Calculated properties

A 2D form of S6 Se1 Te1 Zr4 was studied in GGA-PBE (remark: doubtful: it includes the strain energy of another functional's geometry), where its ΔE_mix vs. isostructural 2D Zr₂S₃Se and 2D Zr₂S₃Te equals 0.815 meV per atom.

A 2D form of S12 Se3 Te1 Zr8 was studied in GGA-PBE (remark: doubtful: it includes the strain energy of another functional's geometry), where its ΔE_mix vs. isostructural 2D Zr₂S₃Se and 2D Zr₂S₃Te equals 0.434 meV per atom.